formula & symmetry & system & theory & mean width of the phonons, as a share of their frequency, in r2SCAN at 300 K [%] \\
\hline
TlAlTe₂ & #140 & temperature: 300 & Boltzmann equation in r2SCAN & 22.3 \\
CaCoN & P42/mmc & - & Boltzmann equation in r2SCAN & 1.0 \\
Sr₄PbO₅ & #79 & temperature: 300 & Boltzmann equation in r2SCAN & 8.6 \\
RbTlAl2O4 & Pbca & - & Boltzmann equation in r2SCAN & 10.8 \\